First-principles data

iridium (Ir) (space group Fm-3m), [110] compression with full transverse and shear relaxation by r²SCAN (remark: past the first instability in r2SCAN) → separation r(Ir–Ir) of the neighboring atoms pulled apart most under compression to 12% strain 2.726 angstrom, separation r(Ir–Ir) of the neighboring atoms pulled apart most under compression to 14% strain 2.740 angstrom, separation r(Ir–Ir) of the neighboring atoms pulled apart most under compression to 16% strain 2.768 angstrom, separation r(Ir–Ir) of the neighboring atoms pulled apart most under compression to 17.4% strain 2.813 angstrom, separation r(Ir–Ir) of the neighboring atoms pulled apart most under compression to 18% strain 2.839 angstrom, separation r(Ir–Ir) of the neighboring atoms pulled apart most under compression to 18.5% strain 2.885 angstrom